Calculated properties

Crystal & Case & Theory & Remark & Result \\
\hline
amorphous In-Zn oxide (In:Zn = 1:3) & Zn atom (with a share of the trapped electrons; neighbours O at 2.01, 2.02 and 2.05 Å; nearest metal In at 2.70 Å; 1.18 Å from the defect) at an O vacancy (charge 0; the missing O was bonded to 2 In and 1 Zn; nearest metals Zn at 1.2 Å, In at 1.9 Å, In at 2.1 Å, Zn at 3.2 Å and Zn at 3.4 Å) & HSE06 ΔSCF on r²SCAN geometries & not checked against measurements; a learned potential made the glass & Zn 2p BE shift vs. mean Zn BE of the defect-free film 0.54 eV \\
gas-phase dissociative ionization e⁻ + PH(NEtMe)2 → PH(NEtMe)⁺ + NEtMe + 2 e⁻ & - & B2GP-PLYP-D3(BJ)//ωB97X-D3(BJ) & not checked against measurements & thermochemical threshold E$_{th}$(0 K) 9.33 eV \\